Calculated properties

O vacancy with extra H and F, near the a-HfO2/a-In2O3 interface, 0.6 Å deep in a-In2O3, measured from interface 1 by TASK (remark: one site in one model; shallow levels aren't counted; its depth differs with its charge) → stable charge across the gap of amorphous In2O3 2 e